DFT results

SnGeS2 in Pmc21, 1 + 1 superlattice by r2SCAN+rVV10 -> mean distance from Ge to its 3 nearest neighbours 2.437 Å